hydroxylated β-Ga<sub>2</sub>O<sub>3</sub>(010) with a terminal-OH coverage of 5.8 per nm² and a bridging-OH coverage of 5.8 per nm², reaction O-H* + (O)2GaEt* → (O)3Ga* + C2H6 (later ligand exchange; following O-H* + GaEt3 → O-GaEt2* + C2H6 and then O-H* + O-GaEt2* → (O)2GaEt* + C2H6; the grafted Ga is bonded to two O and two OH of the surface), lateral cell area of 1.37 nm²
functional: transition-state theory on rev-vdW-DF2//r²SCAN+rVV10
remark: r2SCAN+rVV10 missed its lab check on barriers
log10 of the rate constant of crossing the barrier in s⁻¹ (100 °C): -6.1
log10 of the rate constant of crossing the barrier in s⁻¹ (200 °C): -2.1
log10 of the rate constant of crossing the barrier in s⁻¹ (300 °C): 0.5
log10 of the rate constant of crossing the barrier in s⁻¹ (400 °C): 2.4

Co adatom (single) on Co(0001), top layer Co_3Au in composition
functional: r²SCAN+rVV10
remark: not checked against measurements; the added element's arrangement is assumed
hopping diffusion barrier in the easiest direction: 0.549 eV

wurtzite Al<sub>0.67</sub>Sc<sub>0.33</sub>N(0001) capacitor with short-circuited Al(111) electrodes, 8 cation planes thick, ordered alloy with zigzag chains of the rarer cation, fcc Al strained to fit the film, abrupt single-domain model, with 1 N removed and 1 O added for each outermost cation at its top interface, at the bottom electrode
functional: PBEsol on r²SCAN+rVV10 geometries
remark: the same calculation in r2SCAN+rVV10 missed its lab check; an electrode reconstructed; carriers spilled into the film in r2SCAN+rVV10, so barriers and fields reflect a pinned band edge, not the interface; includes any change in the interface's bonding
change in the electron barrier on polarization switching (pointing away from the electrode minus toward it): -0.35 eV

Cl_Si in ScSi(010) (Sc-terminated, site depth 0.4 Å), axes c < a < b, Cl relaxes off the site
functional: r²SCAN+rVV10 on rescaled rev-vdW-DF2 geometries
remark: the same calculation in rev-vdW-DF2 missed its lab check on pure metals; reference state: run without spin, though it may be magnetic
segregation energy (from the like site 5.4 Å deep, negative if this site is favored): -2.16 eV

NH2 adsorbed on W(110), with half a layer of O in threefold hollows (2×1), coverage 0.88 per nm², intact
functional: RPBE
remark: not checked against measurements
adsorption energy (negative if bound): -3.07 eV

gas-phase ion-pair formation e⁻ + TiCpMe2 → TiMe2⁺ + Cp⁻ + e⁻
functional: r²SCAN-D4//ωB97X-D3(BJ)
remark: not checked against measurements
thermochemical threshold energy at 0 K: 9.00 eV

Ge(111) surface with each topmost Ge atom bonded to one H atom, etch step (*Ge)3GeH + H2O(g) + H2O(g) → (*Ge)2GeH(OH) + *GeH + H2O(g) (H2O breaking the Ge-Ge back bond, with a second H2O as the proton's relay), 1.25 nm² slab model
functional: rev-vdW-DF2//r²SCAN+rVV10
remark: not checked against measurements
co-adsorption energy of both molecules before reaction (negative if bound): -0.48 eV
reaction energy (from the separated reactants to the separated products): 0.91 eV
reaction energy (from the separated reactants to the adsorbed products, before desorption): 0.67 eV
desorption energy of the gaseous product: 0.24 eV

polar o-phase of HfO<sub>2</sub> (Pca2_1) with Si substituting 6.25% of the cations and 1.56% of the O sites left vacant without charge compensation, zero external stress, single Hf<sub>30</sub>Si<sub>2</sub>O<sub>63</sub> SQS cell, concerted ferroelectric switching via tetragonal geometry
functional: HSE06 on r²SCAN+rVV10 geometries
remark: the tetragonal structure is distorted
calculated band gap (at the transition state): 2.6 eV

gaseous MoSCl3⁻, triplet, anion of: trichlorosulfidomolybdenum
functional: r²SCAN-D4//ωB97X-D3(BJ)
remark: the singlet is spin-contaminated, so the true gap is probably about twice this
electronic energy of the singlet relative to the triplet: 0.33 eV

the product complex of the gas-phase ligand exchange Rh(CH2CHCH2)3 + SiH2I2 → Rh(CH2CHCH2)2I + SiH2ICH2CHCH2, singlet
functional: ωB97M-V//ωB97X-D3(BJ)
remark: not checked against measurements
enthalpy at 298 K relative to the separated reactants: -66.9 kJ/mol

amorphous In-Ga-Zn oxide (In:Ga:Zn = 1:3:2), O atom (bonded to 2 Ga and 1 Zn; 3.92 Å from the defect) at interstitial H (charge +1; as a hydroxyl; nearest metals Ga at 2.4 Å, In at 2.7 Å, In at 2.7 Å, Ga at 3.0 Å and Zn at 3.3 Å)
functional: HSE06 on r²SCAN geometries
remark: such values missed their lab check; a learned potential made the glass
quadrupole coupling C_Q of ¹⁷O: 5.95 MHz

SiO<sub>2</sub> (amorphous, 4.1 surface OH per nm²), N atom (in C8H20HfN2; bonded to 2 C and Hf; one of 2 alike) of the adsorbed product of the step O-H* + O-Hf(NEt2)3* → (O)2Hf(NEt2)2* + HNEt2 (earlier: Hf(NEt2)4 binds at O-H and loses NEt2 as HNEt2), 0.69 nm⁻² coverage
functional: r²SCAN ΔSCF on r²SCAN+rVV10 geometries
remark: its lab check passed, but had no case like this; one small patch, and a learned potential made the glass; the surface is metastable, as it has a lower form; the product may have lower forms
core-level N 1s binding energy (from the vacuum level of the adsorbate-free surface, calibrated to one measured line): 402.71 eV